Task: estimate the r²SCAN result for Li2CuNbS4 (Pmn2_1).
Answer: mean Bader charge on lithium atoms 0.89 e, mean Bader charge on copper atoms 0.60 e, mean Bader charge on niobium atoms 1.95 e and mean Bader charge on sulfur atoms -1.08 e

Q: What does r2SCAN + spin-orbit coupling give for K3PdHS2O6Cl2 (Cmc2_1)?
A: The valence-band spin splitting Δ_v is 5 meV and the conduction-electron spin splitting is 0.00 meV.

Q: What does r2SCAN+rVV10 shifted to the HSE06 gap give for AuClF2 (Pnna)?
A: The direct absorption onset at α = 1 μm⁻¹ is 3.69 eV, the calculated excess of the optical onset over the energy gap is 0.29 eV, the direct absorption onset at α = 10 μm⁻¹ is 3.86 eV, the coefficient of direct absorption for 589 nm light is 0.00 per μm and the limiting efficiency of a 0.5-micrometre-thick solar cell based on the direct absorption spectrum is 0.8 %.

Task: estimate the r2SCAN shifted to the HSE06 gap result for NaYbSiO4 (Pnma).
Answer: refractive index n_a at 589 nm 1.64, b-axis refractive index at 589 nm 1.62 and n_c(589 nm) 1.61